First-principles data

According to r2SCAN+rVV10, the etch step OH(g) → OH (on the site's own Si and its neighbour Si), with the surface's Si-Si parted (the first reaction of OH• near the Si-Si back bond of (*Si)(*SiH)2Si(OH)) on H-terminated Si(110) with one H per top-layer Si atom (cell area 1.25 nm²) has a Si-O separation at the saddle point (bond formed in the reaction) of 1.92 Å and a lower bound on the barrier's imaginary frequency along the reaction coordinate at the transition state of 260 cm-1. According to r2SCAN+rVV10, the etch step (*NH)Si(CH3)3 + H2O(g) → *NH2 + Si(CH3)3(OH)(g) (H2O breaking the last Si-N back bond) on α-cristobalite SiO2 cut along the (101) plane and hydroxylated to 4.9 Q³ Si–OH groups per nm² (in-plane cell area of 1.63 nm²) has a Si-O distance at the transition state (a bond that the reaction forms) of 2.15 Å, a N-H distance at the transition state (a bond that the reaction forms) of 1.03 Å, a scissile O–H bond length in the transition structure of 2.23 Å and a scissile Si–N bond length in the transition structure of 1.94 Å.